DFT results

[RPBE] V_Si on Si-terminated R-3m CaSi2(0001), ideal bulk truncation, energetically most favorable termination (remark: not checked against measurements; this ideal face wouldn't be stable in equilibrium): effective formation energy (against the bulk, stoichiometric crystal at 300 °C) = 1.07 eV
[RPBE] Cu vacancy on Al/Cu-terminated θ-CuAl2(101), surface atoms repositioned to the most stable arrangement identified in the cell of the ideal termination (remark: not checked against measurements; this form of the face wouldn't be stable in equilibrium): effective formation energy (against the bulk, stoichiometric crystal at 300 °C) = 0.23 eV
[DFT-PBEsol] Ni adatom on Al-terminated D513 Ni2Al3(10-10), ideal bulk truncation, energetically most favorable termination (remark: not checked against measurements; a lower form of the defect may exist): effective formation energy (against the bulk, stoichiometric crystal at 300 °C) = 1.06 eV
[RPBE] the Al adatom on Ca-terminated C15 Al2Ca(311), ideal cut, lowest-energy termination (remark: not checked against measurements; this ideal face wouldn't be stable in equilibrium): effective formation energy (against the bulk, stoichiometric crystal at 300 °C) = 0.07 eV
[DFT-r2SCAN] Al vacancy on the Al/Li-terminated (111) surface of L1_2 Al3Li, surface atoms repositioned to the most stable arrangement identified in the cell of the ideal termination (remark: not checked against measurements; its lowest form is Al vacancy plus Li on Al's site plus Al on Li's site; a lower form of the defect may exist; this form of the face wouldn't be stable in equilibrium): effective formation energy (against the bulk, stoichiometric crystal at 300 °C) = 0.23 eV
[RPBE] Pd2Si (No. 189), missing Pd atom (remark: the same calculation in r2SCAN missed its lab check on diffusion in compounds; the crystal distorts easily, so it may depend on the cell): effective formation energy (stoichiometric crystal at 300 °C) = 0.82 eV
[DFT-r2SCAN] the Sc vacancy on Al/Sc-terminated L12 Al3Sc(111), ideal cut (remark: not checked against measurements): effective formation energy (against the bulk, stoichiometric crystal at 300 °C) = 1.45 eV
[RPBE] Os2Al3 (No. 139), V_Os-V_Al divacancy (remark: the same calculation in r2SCAN missed its lab check on diffusion in compounds; uses lower magnetic states in which it wasn't relaxed): effective formation energy (stoichiometric crystal at 300 °C) = 3.01 eV
[DFT-r2SCAN] Al2La (Fd-3m), interstitial La (remark: not checked against measurements; its lowest form is La on Al's site plus Al interstitial): effective formation energy (stoichiometric crystal at 300 °C) = 4.25 eV, binding energy (positive if they attract) (La on Al's site and Al interstitial) = 0.70 eV
[RPBE] single tantalum atom adsorbed on the silicon-terminated (211) face of Ta2Si in the CuAl2 structure, surface atoms repositioned to the most stable arrangement identified in the cell of the ideal termination (remark: not checked against measurements; this form of the face wouldn't be stable in equilibrium): effective formation energy (against the bulk, stoichiometric crystal at 300 °C) = 0.75 eV
[DFT-PBEsol] Ni vacancy on the Ni/Si-terminated (111) surface of L1_2 Ni3Si, bulk-truncated surface (remark: not checked against measurements): effective formation energy (against the bulk, stoichiometric crystal at 300 °C) = 0.96 eV
[RPBE] single Al vacancy at the mixed Al/Ru-terminated Ru2Al3(110) surface (Os2Al3 type), bulk-truncated surface (remark: not checked against measurements; its lowest form is Ru vacancy plus Ru on Al's site; this ideal face wouldn't be stable in equilibrium; uses lower magnetic states in which it wasn't relaxed): effective formation energy (against the bulk, stoichiometric crystal at 300 °C) = 1.58 eV
[DFT-PBEsol] NiSi (Pnma), Ni vacancy (remark: the same calculation in r2SCAN missed its lab check on diffusion in compounds): effective formation energy (stoichiometric crystal at 300 °C) = 1.31 eV
[DFT-r2SCAN] Al3Ti (No. 139), V_Al-V_Ti divacancy, Al3Ti-type structure (remark: this method missed its lab check on diffusion in compounds; uses lower magnetic states in which it wasn't relaxed): effective formation energy (stoichiometric crystal at 300 °C) = 3.45 eV
[DFT-r2SCAN] YSi (No. 63), Si interstitial (remark: not checked against measurements): effective formation energy (stoichiometric crystal at 300 °C) = 3.18 eV
[RPBE] Hf vacancy defect on the CrB-type HfAl(001) surface terminated by both Al and Hf atoms, bulk-truncated surface (remark: not checked against measurements; its lowest form is Al vacancy plus Al on Hf's site; this ideal face wouldn't be stable in equilibrium): effective formation energy (against the bulk, stoichiometric crystal at 300 °C) = 0.69 eV
[RPBE] Al3Nb (I4/mmm), interstitial Al, D022 structure (remark: not checked against measurements): effective formation energy (stoichiometric crystal at 300 °C) = 3.64 eV
[DFT-PBEsol] Al3Hf (No. 139), substitutional Al on the Hf sublattice paired with a single Hf vacancy, Al3Ti-type structure (remark: the same calculation in r2SCAN missed its lab check on diffusion in compounds; its lowest form is 2 × Hf vacancy plus Al interstitial): effective formation energy (stoichiometric crystal at 300 °C) = 3.58 eV
[DFT-r2SCAN] Al vacancy on Al-terminated D023 Al3Zr(112), ideal bulk truncation, energetically most favorable termination (remark: not checked against measurements; may include the magnetism of the slab's underside): effective formation energy (against the bulk, stoichiometric crystal at 300 °C) = 1.27 eV
[DFT-r2SCAN] single Hf vacancy at the mixed Hf/Si-terminated HfSi(001) surface (FeB type), ideal bulk truncation, energetically most favorable termination (remark: not checked against measurements; uses lower magnetic states in which it wasn't relaxed; this ideal face wouldn't be stable in equilibrium): effective formation energy (against the bulk, stoichiometric crystal at 300 °C) = 0.71 eV
[RPBE] single silicon atom adsorbed on the calcium-terminated (010) face of CaSi in the CrB structure, ideal bulk truncation, energetically most favorable termination (remark: not checked against measurements): effective formation energy (against the bulk, stoichiometric crystal at 300 °C) = 0.43 eV
[RPBE] single Al vacancy at the Al-terminated ScAl(100) surface (CsCl type), ideal bulk truncation, energetically most favorable termination (remark: not checked against measurements): effective formation energy (against the bulk, stoichiometric crystal at 300 °C) = 0.34 eV
[DFT-r2SCAN] Sc adatom on ScSi(001) (CrB prototype, Sc/Si termination), bulk-truncated surface (remark: not checked against measurements; may include the magnetism of the slab's underside; uses lower magnetic states in which it wasn't relaxed): effective formation energy (against the bulk, stoichiometric crystal at 300 °C) = 1.51 eV
[RPBE] scandium adatom on the scandium-terminated (100) face of C15-phase Al2Sc, ideal bulk truncation, energetically most favorable termination (remark: not checked against measurements; its lowest form is Sc on Al's site plus Al adatom; uses lower magnetic states in which it wasn't relaxed; this ideal face wouldn't be stable in equilibrium): effective formation energy (against the bulk, stoichiometric crystal at 300 °C) = 0.48 eV
[RPBE] the Ni adatom on Si-terminated fluorite NiSi2(111), ideal cut, lowest-energy termination (remark: not checked against measurements; which defect holds an off-stoichiometry is unsure; this ideal face wouldn't be stable in equilibrium): effective formation energy (against the bulk, stoichiometric crystal at 300 °C) = 0.98 eV
[RPBE] ZrSi2 (No. 63), substitutional Si on the Zr sublattice paired with a single Zr vacancy (remark: the same calculation in r2SCAN missed its lab check on diffusion in compounds): effective formation energy (stoichiometric crystal at 300 °C) = 2.61 eV
[RPBE] Si adatom on Rh-terminated Pnma Rh2Si(100), ideal bulk truncation, energetically most favorable termination (remark: not checked against measurements): effective formation energy (against the bulk, stoichiometric crystal at 300 °C) = 1.39 eV
[DFT-r2SCAN] TiSi (No. 62), missing Si atom (remark: this method missed its lab check on diffusion in compounds; uses lower magnetic states in which it wasn't relaxed): effective formation energy (stoichiometric crystal at 300 °C) = 2.31 eV
[DFT-r2SCAN] isolated Rh adatom on B20-phase RhSi(100) with mixed Rh/Si termination, ideal bulk truncation, energetically most favorable termination (remark: not checked against measurements): effective formation energy (against the bulk, stoichiometric crystal at 300 °C) = 1.15 eV
[DFT-r2SCAN] lutetium adatom on the lutetium-terminated (100) face of C15-phase Al2Lu, ideal bulk truncation, energetically most favorable termination (remark: not checked against measurements; its lowest form is Lu on Al's site plus Al adatom; uses lower magnetic states in which it wasn't relaxed; this ideal face wouldn't be stable in equilibrium): effective formation energy (against the bulk, stoichiometric crystal at 300 °C) = 0.47 eV
[RPBE] Si vacancy on the Si-terminated C40-NbSi2(10-12) surface, ideal bulk truncation, energetically most favorable termination (remark: not checked against measurements; uses lower magnetic states in which it wasn't relaxed; this ideal face wouldn't be stable in equilibrium): effective formation energy (against the bulk, stoichiometric crystal at 300 °C) = 0.71 eV
[RPBE] the Al adatom on Al-terminated Cmmm Al2Ti(001), ideal cut, lowest-energy termination, with the a axis shorter than b (remark: not checked against measurements; this ideal face wouldn't be stable in equilibrium): effective formation energy (against the bulk, stoichiometric crystal at 300 °C) = -0.08 eV